| Compound | Symmetry | Case | Method | Result |
|---|---|---|---|---|
| YNi₅Al₂ | I4/mmm, no. 139 | - | DFT (r2SCAN) | volume per atom 12.9 Å^3/atom |
| VNiSi | Pnma, no. 62 | -3% (010) biaxial strain | BLYP | density of states within about 0.4 eV of the Fermi energy 0.826 states/eV per atom |
| CoCu₅Pd₃ | Imm2, no. 44 | pressurized to 10 GPa | DFT (PBEsol) | magnetic moment 0.23 μB/atom |
| MgPtGa | I4mm, no. 107 | - | DFT (PBEsol) | density ρ 10.24 g/cm^3; average nearest-neighbor distance 2.687 Å; a-axis length 3.314 Å; length of lattice vector c 8.541 Å; average distance from the Pt site to its 14 nearest neighbors 2.912 Å |